Compound, Space group, measured, Method, Remark, Magnetic moment [μ_B/atom]
CsMg4P3, R-3m, -, r²SCAN+rVV10, -, 0.0
perovskite TaKO3, -, -, LDA, -, 0.0
ordered Hf0.25Ti0.75O2, P-1, -, r²SCAN+rVV10, -, 0.0
MoGa15Ge4Sb8Te4, P1, -, r²SCAN+rVV10, -, 0.0
Al2Sr2O5, Ima2, -, r²SCAN, -, 0.0
Sr7CrTi6Ir2O24, Cm, -, HSE, the magnetic order is undecided, 0.1
Ta5Se2, I4/mmm, -, rev-vdW-DF2, -, 0.0
löllingite (FeAs2), -, -, r²SCAN, -, 0.0
Sc15HfW16N48, P1, -, r²SCAN, -, 0.0
AgRuTi4, P4/mmm, -, r²SCAN, -, 0.0
ordered Cd0.5Zn0.5Se, I-42d, -, r²SCAN, -, 0.0
Gd3Ni7B2, P63/mmc, "saturation moment per atom 1.74 μB (4.2 K, at 7 T)", r²SCAN, the magnetic order is undecided, 0.6
Zn11Y3, Immm, -, r²SCAN, -, 0.0
Pr2TeO6, P2_12_12_1, -, r²SCAN, 4f moments left out, 0.0
In5As3Se3, Pmm2, -, HSEsol, -, 0.0
ThCr2Si2-type Co2ScSi2, -, -, r²SCAN, -, 0.0
Ca2ZnN2, I4/mmm, -, HSE, -, 0.0
Ag8Hg3Sn4NbSe16, P1, -, r²SCAN+rVV10, the magnetic order is undecided, 0.0
wurtzite InN, P63mc, -, HSEsol, -, 0.0
Ta3RuLu12O28, C2, -, r²SCAN, -, 0.0
TlGa15N16, Im-3m, -, r²SCANh, -, 0.0
Na2HgSiTe4, I-42m, -, r²SCAN+rVV10, -, 0.0
TaSmB4, Pbam, -, r²SCAN+rVV10, 4f moments left out, 0.0
Ti2NbBi, P42/mmc, -, GGA-PBEsol, -, 0.0
Cu3Pd, R-3m, -, r²SCAN, -, 0.0
Yb3AlO, Pm-3m, -, r²SCAN, -, 0.2
SnPbTl8Te6, I4/m, -, r²SCAN+rVV10, -, 0.0
ordered Cd0.2Zn0.8Se0.8S0.2, I-4, -, r²SCAN+rVV10, -, 0.0
GaNaP, C2/m, -, r²SCAN+rVV10, -, 0.0
monoclinic WO2, -, -, r²SCAN, -, 0.0
ordered CaHg0.5Zn0.5Te2, I-42m, -, r²SCAN, -, 0.0
ordered Ba0.125Sr0.875ZrB2O6, R-3, -, r²SCAN0, -, 0.0